Crystal	Space group	Functional	Result
Cs₂NpPaSe₄	P2/m	r²SCAN+rVV10	mean atoms-in-molecules (AIM) basin volume for Cs 37.1 Å3; mean atoms-in-molecules (AIM) basin volume for Pa 22.7 Å3; mean atoms-in-molecules (AIM) basin volume for Np 22.8 Å3; mean atoms-in-molecules (AIM) basin volume for Se 36.0 Å3
rock-salt NNp	-	DFT (r2SCAN)	mean atoms-in-molecules (AIM) basin volume for Np 18.3 Å3; mean atoms-in-molecules (AIM) basin volume for N 12.8 Å3
C₂CaCo	Amm2	DFT (r2SCAN)	mean atoms-in-molecules (AIM) basin volume for Ca 12.2 Å3; mean atoms-in-molecules (AIM) basin volume for Co 13.8 Å3; mean atoms-in-molecules (AIM) basin volume for C 12.2 Å3
Au₂Ba₆Ga	Fmmm	r²SCAN+rVV10	mean atoms-in-molecules (AIM) basin volume for Ba 40.8 Å3; mean atoms-in-molecules (AIM) basin volume for Au 43.1 Å3; mean atoms-in-molecules (AIM) basin volume for Ga 44.0 Å3